First-principles data

compound  symmetry  system  method  remark  result
tetragonal lead hafnate  P4mm  -  DFT (r2SCAN)  doubtful: it includes the strain energy of another functional's geometry  energy relative to the Pm-3m structure -30.52 meV/atom
trigonal Sn$_{4}$C$_{9}$Si$_{3}$  P3m1  -  DFT-PBE  -  density of states within about 0.4 eV of the Fermi level 0.168 states/eV per atom
rhombohedral PtCrK$_{4}$F$_{12}$  R$\bar{3}$m  -  PBE+U  -  net moment 0.11 μB/atom
monoclinic PdPt$_{3}$Ge$_{2}$Si$_{2}$  Pm  +1.6% axial strain along [001] at fixed cross-section  DFT (r2SCAN)  -  density of states within about 0.2 eV of the Fermi level 0.247 states/eV per atom; energy relative to the unstrained cell 2.930 meV/atom; uniaxial stress, positive in tension 3.796 GPa
hexagonal sodium sulphide  P6$_{3}$/mmc  at a pressure of 2 GPa  DFT-PBE  -  hole mass (harmonic mean over directions) 0.564 m_e
HgSiNSb  P3m1  -  MACE-MPA-0 (machine-learned potential)  -  bulk modulus 64 GPa
Li3Fe3NiO8  R-3m  -  hybrid DFT (HSE06)  -  largest spin moment on one atom 4.188 μB
PdNi3Ge4  Pm  -  PET-OMat-S (machine-learned potential)  -  shear modulus (Hill average) 48.37 GPa; Young's modulus (Hill average) 129.0 GPa